{"compound": "elpasolite Cs2NaYF6", "method": "DFT (LDA)", "CBM effective mass [m₀]": 0.60}
{"compound": "YScGa2N4", "space_group": "P4mm", "method": "mBJ", "remark": "doubtful", "CBM effective mass [m₀]": 0.43}
{"compound": "BeCdSSe", "space_group": "P3m1", "system": "under biaxial strain of -2.25% in the (0001) plane", "method": "optB86b-vdW", "CBM effective mass [m₀]": 0.13}
{"compound": "zinc-blende AlAs", "space_group": "F-43m", "system": "-0.5% uniaxial strain along [001]", "method": "PBE+D3", "remark": "doubtful: the result may have an error that comes from the set-up or the analysis", "CBM effective mass [m₀]": 0.33, "expt.": "unstrained AlAs (F-43m): electron mass 0.34 m_e (300 K, density-of-states, per valley)"}